amorphous phase of As$_{2}$Se$_{3}$, reaction Se-Se + HF → Se-F + H-Se of one molecule with one Se-Se bond, at one 2.33 Å bond picked as typical, with the attacked Se bonded to 1 Se and 1 As, and the leaving Se to 1 Se and 1 As at an angle of 103° to the bond, at the transition state by r2SCAN+rVV10 (remark: a learned potential made the glass; the highest of 2 saddles) => imaginary vibrational frequency with the remaining glass atoms frozen 55 1/cm, separation between the attacked Se and the departing Se 3.31 Å, d(Se–F) between the attacked atom and the F from the molecule 2.16 Å, distance of the transferred hydrogen atom from the molecule's fluorine atom 2.58 Å, distance between the leaving Se and the transferred H 1.50 Å
silicon-rich hydrogenated amorphous silicon nitride (SiN:H) with 13% H (modelled as Si52N56H16), reaction Si-H + H2 → Si-H + H2 of one molecule with one Si-H bond, at one 1.49 Å bond picked for a low transition state, with the attacked Si bonded to 1 H, 2 N and 1 Si, and the leaving H to 1 Si, at the transition state by r2SCAN+rVV10 (remark: the glass is a bond-switching model; other bonds change too) => imaginary vibrational frequency with the remaining glass atoms frozen 1245 1/cm, leaving-group distance d(Si–H_lg) at the attacked Si 1.69 Å, distance from the molecule-derived attacking H to the attacked Si site 1.71 Å, H(attacking)–H(transferred) distance 1.01 Å, distance d between the departing hydrogen and the hydrogen being transferred 1.12 Å
amorphous phase of GeS$_{2}$, reaction S-S + NH3 → S-NH2 + H-S of one molecule with one S-S bond, at one 2.06 Å bond picked as typical, with the attacked S bonded to 2 S, and the leaving S to 1 S and 1 Ge at an angle of 96° to the bond, at the transition state by r2SCAN+rVV10 (remark: a learned potential made the glass) => imaginary vibrational frequency with the remaining glass atoms frozen 688 1/cm, separation between the attacked S and the departing S 3.17 Å, d(S–N) between the attacked atom and the N from the molecule 1.73 Å, distance of the transferred hydrogen atom from the molecule's nitrogen atom 1.38 Å, distance between the leaving S and the transferred H 1.55 Å
a-SiOCN containing 11 at.% H (Si$_{40}$O$_{40}$N$_{18}$C$_{10}$H$_{14}$ cell), reaction Si-C + HBr → Si-Br + H-C of one molecule with one Si-C bond, TS structure, single representative site, starting from Si-C length 1.84 Å, attacked Si coordination 1 O + 3 C, leaving C coordination 2 H + 2 Si, angles at C of 105, 109 and 114 deg to the bond by r2SCAN+rVV10 (remark: the glass is a bond-switching model; the highest of 2 saddles; a higher saddle may lie on the way) => imaginary vibrational frequency with the remaining glass atoms frozen 53 1/cm, leaving-group distance d(Si–C_lg) at the attacked Si 2.86 Å, d(Si–Br) between the attacked atom and the Br from the molecule 3.46 Å, distance of the transferred hydrogen atom from the molecule's bromine atom 4.27 Å, distance between the leaving C and the transferred H 1.11 Å
amorphous Si$_{40}$C$_{44}$H$_{60}$ (SiC:H, [H] = 42 at.%), reaction Si-C + HCl → Si-Cl + H-C of one molecule with one Si-C bond, at one 1.88 Å bond picked for a low transition state, with the attacked Si bonded to 3 C and 1 Si, and the leaving C to 2 H and 2 Si at angles of 111°, 111° and 112° to the bond, at the transition state by r2SCAN+rVV10 (remark: the glass is a bond-switching model) => imaginary vibrational frequency with the remaining glass atoms frozen 202 1/cm, leaving-group distance d(Si–C_lg) at the attacked Si 2.23 Å, d(Si–Cl) between the attacked atom and the Cl from the molecule 3.09 Å, distance of the transferred hydrogen atom from the molecule's chlorine atom 1.87 Å, distance between the leaving C and the transferred H 1.23 Å
amorphous phase of GeSe, reaction Ge-Se + HCl → Ge-Cl + H-Se of one molecule with one Ge-Se bond, at one 2.43 Å bond picked as typical, with the attacked Ge bonded to 2 Se and 1 Ge, and the leaving Se to 2 Ge at an angle of 104° to the bond, at the transition state by r2SCAN+rVV10 (remark: a learned potential made the glass; the attacked bond doesn't fully break) => imaginary vibrational frequency with the remaining glass atoms frozen 363 1/cm, leaving-group distance d(Ge–Se_lg) at the attacked Ge 2.52 Å, d(Ge–Cl) between the attacked atom and the Cl from the molecule 3.12 Å, distance of the transferred hydrogen atom from the molecule's chlorine atom 1.67 Å, distance between the leaving Se and the transferred H 1.68 Å
amorphous phase of HfSiO$_{4}$, reaction Si-O + CH3OH → Si-OCH3 + H-O of one molecule with one Si-O bond, at the transition state, for one typical 1.66 Å Si–O bond, with the attacked Si bonded to 4 O and the leaving O to 1 Si and 2 Hf at 100° and 101° to the bond by r2SCAN+rVV10 (remark: a learned potential made the glass; the highest of 2 saddles; a higher saddle may lie on the way) => imaginary vibrational frequency with the remaining glass atoms frozen 951 1/cm, leaving-group distance d(Si–O_lg) at the attacked Si 1.78 Å, d(Si–O) between the attacked atom and the O from the molecule 1.83 Å, distance of the transferred hydrogen atom from the molecule's oxygen atom 1.38 Å, distance between the leaving O and the transferred H 1.09 Å
amorphous phase of Al$_{3}$O$_{3}$N, reaction Al-O + HBr → Al-Br + H-O of one molecule with one Al-O bond, at one 1.84 Å bond picked as typical, with the attacked Al bonded to 4 O and 1 N, and the leaving O to 3 Al at angles of 95° and 122° to the bond, at the transition state by r2SCAN+rVV10 (remark: a learned potential made the glass; other bonds change too; the attacked bond doesn't fully break) => imaginary vibrational frequency with the remaining glass atoms frozen 721 1/cm, leaving-group distance d(Al–O_lg) at the attacked Al 1.92 Å, d(Al–Br) between the attacked atom and the Br from the molecule 2.63 Å, distance of the transferred hydrogen atom from the molecule's bromine atom 1.63 Å, distance between the leaving O and the transferred H 1.50 Å
amorphous phase of TiO$_{2}$, reaction Ti-O + CH3OH → Ti-OCH3 + H-O of one molecule with one Ti-O bond, activated complex for one scissile bond (1.84 Å, chosen for a low TS), attacked Ti center bound to 6 O, leaving-group O to 2 Ti at 101° to the scissile bond by r2SCAN+rVV10 (remark: a learned potential made the glass; other bonds change too) => imaginary vibrational frequency with the remaining glass atoms frozen 55 1/cm, leaving-group distance d(Ti–O_lg) at the attacked Ti 2.62 Å, d(Ti–O) between the attacked atom and the O from the molecule 2.05 Å, distance of the transferred hydrogen atom from the molecule's oxygen atom 0.98 Å, distance between the leaving O and the transferred H 1.62 Å
amorphous phase of WO$_{3}$, reaction W-O + HCl → W-Cl + H-O of one molecule with one W-O bond, at one 1.69 Å bond picked as typical, with the attacked W bonded to 5 O, and the leaving O to 1 W, at the transition state by r2SCAN+rVV10 (remark: a learned potential made the glass; its cells are open ones, with large voids; the attacked bond doesn't fully break) => imaginary vibrational frequency with the remaining glass atoms frozen 693 1/cm, leaving-group distance d(W–O_lg) at the attacked W 1.77 Å, d(W–Cl) between the attacked atom and the Cl from the molecule 2.81 Å, distance of the transferred hydrogen atom from the molecule's chlorine atom 1.46 Å, distance between the leaving O and the transferred H 1.33 Å
hydrogenated amorphous silicon, with 10% H (modelled as H12Si108), reaction Si-H + NH3 → Si-NH2 + H2 of one molecule with one Si-H bond, at one 1.5 Å bond picked as typical, with the attacked Si bonded to H at 1.50, Si at 2.30, Si at 2.32 and Si at 2.32 Å, and the leaving H to 1 Si, at the transition state by r2SCAN+rVV10 (remark: a learned potential made the glass; the highest of 2 saddles) => imaginary vibrational frequency with the remaining glass atoms frozen 298 1/cm, leaving-group distance d(Si–H_lg) at the attacked Si 2.00 Å, d(Si–N) between the attacked atom and the N from the molecule 1.92 Å, distance of the transferred hydrogen atom from the molecule's nitrogen atom 1.03 Å, distance d between the departing hydrogen and the hydrogen being transferred 2.13 Å
amorphous phase of GeSe$_{2}$, reaction Se-Se + HCl → Se-Cl + H-Se of one molecule with one Se-Se bond, at one 2.44 Å bond picked as typical, with the attacked Se bonded to 1 Ge and 1 Se, and the leaving Se to 1 Ge and 1 Se at an angle of 93° to the bond, at the transition state by r2SCAN+rVV10 (remark: a learned potential made the glass; other bonds change too; the gap nearly closes, so one determinant may be unreliable) => imaginary vibrational frequency with the remaining glass atoms frozen 177 1/cm, separation between the attacked Se and the departing Se 3.44 Å, d(Se–Cl) between the attacked atom and the Cl from the molecule 3.13 Å, distance of the transferred hydrogen atom from the molecule's chlorine atom 1.58 Å, distance between the leaving Se and the transferred H 1.70 Å
a-SiO_x with x = 1.5 (simulation cell: Si$_{44}$O$_{66}$), reaction Si-O + H2 → Si-H + H-O of one molecule with one Si-O bond, at one 1.66 Å bond picked for a low transition state, with the attacked Si bonded to 2 O and 2 Si, and the leaving O to 2 Si at an angle of 147° to the bond, at the transition state by r2SCAN+rVV10 (remark: the glass is a bond-switching model) => imaginary vibrational frequency with the remaining glass atoms frozen 862 1/cm, leaving-group distance d(Si–O_lg) at the attacked Si 1.90 Å, distance from the molecule-derived attacking H to the attacked Si site 1.75 Å, H(attacking)–H(transferred) distance 1.19 Å, distance between the leaving O and the transferred H 1.10 Å
borophosphosilicate glass (Si$_{28}$B$_{6}$P$_{4}$O$_{75}$, B:P:Si = 3:2:14), reaction P-O + CH3OH → P-OCH3 + H-O of one molecule with one P-O bond, at one 1.57 Å bond picked for a low product, with the attacked P bonded to 4 O, and the leaving O to 1 P and 1 Si at an angle of 151° to the bond, at the transition state by r2SCAN+rVV10 (remark: the glass is a bond-switching model; the highest of 2 saddles; the H passes by way of another atom; a higher saddle may lie on the way) => imaginary vibrational frequency with the remaining glass atoms frozen 942 1/cm, leaving-group distance d(P–O_lg) at the attacked P 1.59 Å, d(P–O) between the attacked atom and the O from the molecule 2.04 Å, distance of the transferred hydrogen atom from the molecule's oxygen atom 1.29 Å, distance between the leaving O and the transferred H 3.21 Å
amorphous phase of Y$_{2}$Si$_{2}$O$_{7}$, reaction Y-O + NH3 → Y-NH2 + H-O of one molecule with one Y-O bond, transition state, at a typical 2.3 Å Y–O bond, attacked Y bonded to 7 O, leaving O to 4 Y at 98°, 105° and 125° to the bond by r2SCAN+rVV10 (remark: a learned potential made the glass; other bonds change too; the attacked bond doesn't fully break) => imaginary vibrational frequency with the remaining glass atoms frozen 1184 1/cm, leaving-group distance d(Y–O_lg) at the attacked Y 2.28 Å, d(Y–N) between the attacked atom and the N from the molecule 2.38 Å, distance of the transferred hydrogen atom from the molecule's nitrogen atom 1.37 Å, distance between the leaving O and the transferred H 1.23 Å
amorphous phase of La$_{2}$O$_{3}$, reaction La-O + NH3 → La-NH2 + H-O of one molecule with one La-O bond, transition state, at a typical 2.46 Å La–O bond, attacked La bonded to 7 O, leaving O to 4 La at 104°, 106° and 135° to the bond by r2SCAN+rVV10 (remark: a learned potential made the glass; other bonds change too; the attacked bond doesn't fully break) => imaginary vibrational frequency with the remaining glass atoms frozen 955 1/cm, leaving-group distance d(La–O_lg) at the attacked La 2.50 Å, d(La–N) between the attacked atom and the N from the molecule 2.95 Å, distance of the transferred hydrogen atom from the molecule's nitrogen atom 1.30 Å, distance between the leaving O and the transferred H 1.26 Å